Calculated properties

Task: estimate the r2SCAN with spin–orbit coupling result for AlGeSe in R-3m, No. 166.
Answer: spin-orbit-induced spin splitting in the valence band 0.00 meV, linear-in-k valence-band spin-splitting parameter 0.00 eV Å, conduction-electron spin splitting 0.00 meV and spin-splitting parameter α of the conduction band 0.00 eV Å

Q: What does r2SCAN with spin–orbit coupling give for RbHg<sub>3</sub>F<sub>7</sub> in C2/m, No. 12?
A: The spin-orbit-induced spin splitting in the valence band is 0.00 meV, the linear-in-k valence-band spin-splitting parameter is 0.00 eV Å, the conduction-electron spin splitting is 0.00 meV and the spin-splitting parameter α of the conduction band is 0.00 eV Å.

Task: estimate the r2SCAN with spin–orbit coupling result for Cs<sub>3</sub>ZnH<sub>5</sub> in I4/mcm, No. 140.
Answer: spin-orbit-induced spin splitting in the valence band 0.00 meV, linear-in-k valence-band spin-splitting parameter 0.00 eV Å, conduction-electron spin splitting 0.00 meV and spin-splitting parameter α of the conduction band 0.00 eV Å

Q: What does r2SCAN with spin–orbit coupling give for Li4B9S9 in P-1?
A: The spin-orbit-induced spin splitting in the valence band is 0.00 meV, the linear-in-k valence-band spin-splitting parameter is 0.00 eV Å, the conduction-electron spin splitting is 0.00 meV and the spin-splitting parameter α of the conduction band is 0.00 eV Å.

Q: What does r2SCAN with spin–orbit coupling give for CsLiZn2H6 in C2/c?
A: The spin-orbit-induced spin splitting in the valence band is 0.00 meV, the linear-in-k valence-band spin-splitting parameter is 0.00 eV Å, the conduction-electron spin splitting is 0.00 meV and the spin-splitting parameter α of the conduction band is 0.00 eV Å.

Q: What does r2SCAN with spin–orbit coupling give for wurtz-stannite Ag<sub>2</sub>ZnSiS<sub>4</sub>?
A: The spin-orbit-induced spin splitting in the valence band is 0.00 meV, the linear-in-k valence-band spin-splitting parameter is 0.07 eV Å and the conduction-electron spin splitting is 0.00 meV.

Task: estimate the r2SCAN with spin–orbit coupling result for Fr<sub>2</sub>TlBiI<sub>6</sub> in Fm-3m, No. 225.
Answer: spin-orbit-induced spin splitting in the valence band 0.00 meV, linear-in-k valence-band spin-splitting parameter 0.00 eV Å, conduction-electron spin splitting 0.00 meV and spin-splitting parameter α of the conduction band 0.00 eV Å

Q: What does r2SCAN with spin–orbit coupling give for Rb<sub>2</sub>BaO<sub>2</sub> in P-3m1, No. 164?
A: The spin-orbit-induced spin splitting in the valence band is 0.00 meV, the linear-in-k valence-band spin-splitting parameter is 0.00 eV Å, the conduction-electron spin splitting is 0.00 meV and the spin-splitting parameter α of the conduction band is 0.00 eV Å.

Q: What does r2SCAN with spin–orbit coupling give for Ca<sub>4</sub>CdO<sub>5</sub> in C2/m, No. 12?
A: The spin-orbit-induced spin splitting in the valence band is 0.00 meV, the linear-in-k valence-band spin-splitting parameter is 0.00 eV Å, the conduction-electron spin splitting is 0.00 meV and the spin-splitting parameter α of the conduction band is 0.00 eV Å.

Q: What does r2SCAN with spin–orbit coupling give for NaClO<sub>2</sub> in C2/c, No. 15?
A: The spin-orbit-induced spin splitting in the valence band is 0.00 meV, the linear-in-k valence-band spin-splitting parameter is 0.00 eV Å, the conduction-electron spin splitting is 0.00 meV and the spin-splitting parameter α of the conduction band is 0.00 eV Å.

Q: What does r2SCAN with spin–orbit coupling give for Sn<sub>2</sub>SeCl<sub>2</sub> in R-3m, No. 166?
A: The spin-orbit-induced spin splitting in the valence band is 0.00 meV, the linear-in-k valence-band spin-splitting parameter is 0.00 eV Å, the conduction-electron spin splitting is 0.00 meV and the spin-splitting parameter α of the conduction band is 0.00 eV Å.

Task: estimate the r2SCAN with spin–orbit coupling result for PaON in Pnma, No. 62.
Answer: spin-orbit-induced spin splitting in the valence band 0.00 meV, linear-in-k valence-band spin-splitting parameter 0.00 eV Å, conduction-electron spin splitting 0.00 meV and spin-splitting parameter α of the conduction band 0.00 eV Å